| Compound | Symmetry | System | Method | Result | lab value |
|---|---|---|---|---|---|
| SiGe | R3 | - | GFN1-xTB (tight binding) | volume 23.1 Å³/atom | - |
| antifluorite Li₂O | - | under 8 GPa | HSE06@PBE | computed band gap 6.84 eV | Li2O (Fm-3m) at ambient pressure: band gap = 8.0 eV (single crystal) |